{"formula": "a-Al2O3 with a surface OH coverage of 7.2 per nm²", "case": "W(CO)6 adsorbed on a full inhibitor layer of (dimethylamino)trimethylsilane (bound by SiMe3(NMe2) + H* → SiC3H9* + C2H7N; 2.7 per nm²), less one molecule per cell,, 1.11 nm² of surface per supercell", "xc": "transition-state theory on r²SCAN+rVV10", "remark": "not checked against measurements; one patch of a glass that a learned potential made; the slab has a lower form; with estimated vibrations", "kB T² d ln k_des/dT for molecular desorption at 250 °C [eV]": 0.59, "lg(A/s⁻¹) for desorption of the undissociated molecule, T = 250 °C": 16.5, "base-10 logarithm of the rate constant for desorption of the intact molecule in s⁻¹ at 150 °C": 9.5, "base-10 logarithm of the rate constant for desorption of the intact molecule in s⁻¹ at 250 °C": 10.9, "base-10 logarithm of the rate constant for desorption of the intact molecule in s⁻¹ at 350 °C": 11.8}
{"formula": "amorphous HfO2 with 6.7 F per nm²", "case": "butanethiol adsorbed, 1.19 nm² cell", "xc": "transition-state theory on rev-vdW-DF2//r²SCAN+rVV10", "remark": "not checked against measurements; includes a rearrangement of the surface; one patch of a glass that a learned potential made; the slab has a lower form", "kB T² d ln k_des/dT for molecular desorption at 250 °C [eV]": 1.05, "base-10 logarithm of the rate constant for desorption of the intact molecule in s⁻¹ at 150 °C": 5.4, "base-10 logarithm of the rate constant for desorption of the intact molecule in s⁻¹ at 250 °C": 7.9, "base-10 logarithm of the rate constant for desorption of the intact molecule in s⁻¹ at 350 °C": 9.5, "base-10 logarithm of the rate constant for desorption of the intact molecule in s⁻¹ at 450 °C": 10.6}
{"formula": "bare (111) face of copper", "case": "bis(cyclopentadienyl)cobalt adsorbed on a full inhibitor layer of acetic acid (bound by AcOH → C2H3O2* + ½ H2; 6.7 per nm²), less one molecule per cell,, 1.48 nm² of surface per supercell", "xc": "transition-state theory on optB88-vdW//r²SCAN+rVV10", "remark": "not checked against measurements; with estimated vibrations", "kB T² d ln k_des/dT for molecular desorption at 250 °C [eV]": 0.85, "base-10 logarithm of the rate constant for desorption of the intact molecule in s⁻¹ at 150 °C": 6.3, "base-10 logarithm of the rate constant for desorption of the intact molecule in s⁻¹ at 250 °C": 8.3, "base-10 logarithm of the rate constant for desorption of the intact molecule in s⁻¹ at 350 °C": 9.6}
{"formula": "a-Si3N4 with an areal density of 4.3 per nm² for NH2 and 4.3 per nm² for NH", "case": "(benzene)(1,3-cyclohexadiene)ruthenium adsorbed on a full inhibitor layer of acetic acid (bound by AcOH + NH2* → C2H3O2* + NH3; 4.3 per nm²), 1.16 nm² of surface per supercell", "xc": "transition-state theory on r²SCAN+rVV10", "remark": "not checked against measurements; one patch of a glass that a learned potential made; the slab has a lower form; with estimated vibrations", "kB T² d ln k_des/dT for molecular desorption at 250 °C [eV]": 0.69, "lg(A/s⁻¹) for desorption of the undissociated molecule, T = 250 °C": 17.9, "base-10 logarithm of the rate constant for desorption of the intact molecule in s⁻¹ at 150 °C": 9.6, "base-10 logarithm of the rate constant for desorption of the intact molecule in s⁻¹ at 250 °C": 11.2, "base-10 logarithm of the rate constant for desorption of the intact molecule in s⁻¹ at 350 °C": 12.3}
{"formula": "a-SiO2 with a surface OH coverage of 4.1 per nm²", "case": "acetic acid adsorbed, 1.45 nm² of surface per supercell", "xc": "transition-state theory on optB88-vdW//r²SCAN+rVV10", "remark": "not checked against measurements; one patch of a glass that a learned potential made; the slab has a lower form", "kB T² d ln k_des/dT for molecular desorption at 250 °C [eV]": 1.08, "base-10 logarithm of the rate constant for desorption of the intact molecule in s⁻¹ at 150 °C": 4.9, "base-10 logarithm of the rate constant for desorption of the intact molecule in s⁻¹ at 250 °C": 7.4, "base-10 logarithm of the rate constant for desorption of the intact molecule in s⁻¹ at 350 °C": 9.0, "base-10 logarithm of the rate constant for desorption of the intact molecule in s⁻¹ at 450 °C": 10.2}
{"formula": "clean (100) surface of TiN", "case": "MoOCl4 adsorbed on a full inhibitor layer of butanal (bound by butanal → C4H7O* + ½ H2; 5.6 per nm²), 1.78 nm² of surface per supercell", "xc": "transition-state theory on r²SCAN+rVV10", "remark": "not checked against measurements; each molecule is taken to wait as the bound ion; the adsorbed precursor is ionized, so this holds only at about one per cell; with estimated vibrations", "kB T² d ln k_des/dT for molecular desorption at 400 °C [eV]": 1.56, "lg(A/s⁻¹) for desorption of the undissociated molecule, T = 400 °C": 16.6, "base-10 logarithm of the rate constant for desorption of the intact molecule in s⁻¹ at 250 °C": 1.5, "base-10 logarithm of the rate constant for desorption of the intact molecule in s⁻¹ at 400 °C": 4.9, "base-10 logarithm of the rate constant for desorption of the intact molecule in s⁻¹ at 550 °C": 7.0}
{"formula": "native copper oxide modeled as Cu2O(100) with 5.6 bridging OH nm⁻²", "case": "bis(ethylcyclopentadienyl)ruthenium adsorbed, 1.43 nm² of surface per supercell", "xc": "transition-state theory on HSE06-D3(BJ)//r²SCAN+rVV10", "remark": "not checked against measurements", "kB T² d ln k_des/dT for molecular desorption at 250 °C [eV]": 1.15, "base-10 logarithm of the rate constant for desorption of the intact molecule in s⁻¹ at 150 °C": 4.0, "base-10 logarithm of the rate constant for desorption of the intact molecule in s⁻¹ at 250 °C": 6.6, "base-10 logarithm of the rate constant for desorption of the intact molecule in s⁻¹ at 350 °C": 8.4, "base-10 logarithm of the rate constant for desorption of the intact molecule in s⁻¹ at 450 °C": 9.6}
{"formula": "bare W(110)", "case": "MoO2Cl2 adsorbed on a full inhibitor layer of 3-hexyne (bound by hexyne → C6H9* + ½ H2; 3.4 per nm²), less one molecule per cell,, 1.48 nm² cell", "xc": "transition-state theory on optB88-vdW//r²SCAN+rVV10", "remark": "not checked against measurements; with estimated vibrations", "kB T² d ln k_des/dT for molecular desorption at 400 °C [eV]": 4.18, "base-10 logarithm of the rate constant for desorption of the intact molecule in s⁻¹ at 250 °C": -22.3, "base-10 logarithm of the rate constant for desorption of the intact molecule in s⁻¹ at 400 °C": -13.3, "base-10 logarithm of the rate constant for desorption of the intact molecule in s⁻¹ at 550 °C": -7.6}
{"formula": "wurtzite CoO(0001) with 5.7 bridging OH per nm² (a model of cobalt's native oxide)", "case": "butanethiol adsorbed, 1.40 nm² cell", "xc": "transition-state theory on r²SCAN+rVV10", "remark": "not checked against measurements; includes a rearrangement of the surface", "kB T² d ln k_des/dT for molecular desorption at 250 °C [eV]": 1.04, "lg(A/s⁻¹) for desorption of the undissociated molecule, T = 250 °C": 17.5, "base-10 logarithm of the rate constant for desorption of the intact molecule in s⁻¹ at 150 °C": 5.1, "base-10 logarithm of the rate constant for desorption of the intact molecule in s⁻¹ at 250 °C": 7.5, "base-10 logarithm of the rate constant for desorption of the intact molecule in s⁻¹ at 350 °C": 9.1, "base-10 logarithm of the rate constant for desorption of the intact molecule in s⁻¹ at 450 °C": 10.2}
{"formula": "amorphous TiO2 with 4.1 OH per nm²", "case": "tetrakis(dimethylamido)hafnium adsorbed, 1.46 nm² cell", "xc": "transition-state theory on optB88-vdW//r²SCAN+rVV10", "remark": "not checked against measurements; one patch of a glass that a learned potential made", "kB T² d ln k_des/dT for molecular desorption at 250 °C [eV]": 2.17, "base-10 logarithm of the rate constant for desorption of the intact molecule in s⁻¹ at 150 °C": -1.3, "base-10 logarithm of the rate constant for desorption of the intact molecule in s⁻¹ at 250 °C": 3.6, "base-10 logarithm of the rate constant for desorption of the intact molecule in s⁻¹ at 350 °C": 7.0, "base-10 logarithm of the rate constant for desorption of the intact molecule in s⁻¹ at 450 °C": 9.4}
{"formula": "native oxide of molybdenum, modeled as amorphous MoO3 with 4.1 OH per nm²", "case": "tetrakis(dimethylamido)hafnium adsorbed on a full inhibitor layer of (dimethylamino)trimethylsilane (bound by SiMe3(NMe2) + H* → SiC3H9* + C2H7N; 2.7 per nm²), less one molecule per cell,, 1.46 nm² of surface per supercell", "xc": "transition-state theory on optB88-vdW//r²SCAN+rVV10", "remark": "not checked against measurements; its electronic state is in doubt; one patch of a glass that a learned potential made; with estimated vibrations", "kB T² d ln k_des/dT for molecular desorption at 250 °C [eV]": 1.59, "base-10 logarithm of the rate constant for desorption of the intact molecule in s⁻¹ at 150 °C": 0.9, "base-10 logarithm of the rate constant for desorption of the intact molecule in s⁻¹ at 250 °C": 4.6, "base-10 logarithm of the rate constant for desorption of the intact molecule in s⁻¹ at 350 °C": 7.0}
{"formula": "bare (111) face of platinum", "case": "MoCl5 adsorbed on a full inhibitor layer of 3-hexyne (bound by hexyne → C6H9* + ½ H2; 3.0 per nm²), 1.67 nm² of surface per supercell", "xc": "transition-state theory on rev-vdW-DF2//r²SCAN+rVV10", "remark": "not checked against measurements; each molecule is taken to wait as the bound ion; the adsorbed precursor is ionized, so this holds only at about one per cell; with estimated vibrations", "kB T² d ln k_des/dT for molecular desorption at 400 °C [eV]": 1.24, "base-10 logarithm of the rate constant for desorption of the intact molecule in s⁻¹ at 250 °C": 4.9, "base-10 logarithm of the rate constant for desorption of the intact molecule in s⁻¹ at 400 °C": 7.6, "base-10 logarithm of the rate constant for desorption of the intact molecule in s⁻¹ at 550 °C": 9.3}
{"formula": "a-Ta2O5 with a surface OH coverage of 4.7 per nm²", "case": "bis(ethylcyclopentadienyl)ruthenium adsorbed on a full inhibitor layer of (dimethylamino)trimethylsilane (bound by SiMe3(NMe2) + H* → SiC3H9* + C2H7N; 3.9 per nm²), 1.27 nm² of surface per supercell", "xc": "transition-state theory on r²SCAN+rVV10", "remark": "not checked against measurements; crowded by its periodic images; one patch of a glass that a learned potential made; the slab has a lower form; with estimated vibrations", "kB T² d ln k_des/dT for molecular desorption at 250 °C [eV]": 0.67, "lg(A/s⁻¹) for desorption of the undissociated molecule, T = 250 °C": 18.2, "base-10 logarithm of the rate constant for desorption of the intact molecule in s⁻¹ at 150 °C": 10.2, "base-10 logarithm of the rate constant for desorption of the intact molecule in s⁻¹ at 250 °C": 11.8, "base-10 logarithm of the rate constant for desorption of the intact molecule in s⁻¹ at 350 °C": 12.8}
{"formula": "amorphous WO3 with an OH density of 4.1 nm⁻², as a model of native W oxide", "case": "tricarbonyl(trimethylenemethane)ruthenium adsorbed, 1.46 nm² of surface per supercell", "xc": "transition-state theory on optB88-vdW//r²SCAN+rVV10", "remark": "not checked against measurements; one patch of a glass that a learned potential made", "kB T² d ln k_des/dT for molecular desorption at 250 °C [eV]": 0.73, "base-10 logarithm of the rate constant for desorption of the intact molecule in s⁻¹ at 150 °C": 8.4, "base-10 logarithm of the rate constant for desorption of the intact molecule in s⁻¹ at 250 °C": 10.1, "base-10 logarithm of the rate constant for desorption of the intact molecule in s⁻¹ at 350 °C": 11.2, "base-10 logarithm of the rate constant for desorption of the intact molecule in s⁻¹ at 450 °C": 12.0}
{"formula": "bare Mo(110)", "case": "trimethylaluminium adsorbed, 1.12 nm² cell", "xc": "transition-state theory on r²SCAN+rVV10", "remark": "a lower, reacted state exists", "kB T² d ln k_des/dT for molecular desorption at 250 °C [eV]": 2.14, "lg(A/s⁻¹) for desorption of the undissociated molecule, T = 250 °C": 19.6, "base-10 logarithm of the rate constant for desorption of the intact molecule in s⁻¹ at 150 °C": -5.9, "base-10 logarithm of the rate constant for desorption of the intact molecule in s⁻¹ at 250 °C": -1.0, "base-10 logarithm of the rate constant for desorption of the intact molecule in s⁻¹ at 350 °C": 2.3, "base-10 logarithm of the rate constant for desorption of the intact molecule in s⁻¹ at 450 °C": 4.6}
{"formula": "Si0.5Ge0.5(100)-p(2×2) (bare surface, buckled dimers)", "case": "(tert-butyl)phosphine adsorbed, 1.22 nm² of surface per supercell", "xc": "transition-state theory on r²SCAN+rVV10", "remark": "not checked against measurements; one random arrangement of the alloy", "kB T² d ln k_des/dT for molecular desorption at 250 °C [eV]": 1.67, "lg(A/s⁻¹) for desorption of the undissociated molecule, T = 250 °C": 17.3, "base-10 logarithm of the rate constant for desorption of the intact molecule in s⁻¹ at 150 °C": -2.6, "base-10 logarithm of the rate constant for desorption of the intact molecule in s⁻¹ at 250 °C": 1.2, "base-10 logarithm of the rate constant for desorption of the intact molecule in s⁻¹ at 350 °C": 3.8, "base-10 logarithm of the rate constant for desorption of the intact molecule in s⁻¹ at 450 °C": 5.6}
{"formula": "bare Co(0001)", "case": "tricarbonyl(trimethylenemethane)ruthenium adsorbed, 0.84 nm² cell", "xc": "transition-state theory on r²SCAN+rVV10", "remark": "the adsorbed molecule has a nearly broken bond", "kB T² d ln k_des/dT for molecular desorption at 250 °C [eV]": 3.06, "lg(A/s⁻¹) for desorption of the undissociated molecule, T = 250 °C": 18.6, "base-10 logarithm of the rate constant for desorption of the intact molecule in s⁻¹ at 150 °C": -17.8, "base-10 logarithm of the rate constant for desorption of the intact molecule in s⁻¹ at 250 °C": -10.9, "base-10 logarithm of the rate constant for desorption of the intact molecule in s⁻¹ at 350 °C": -6.1, "base-10 logarithm of the rate constant for desorption of the intact molecule in s⁻¹ at 450 °C": -2.8}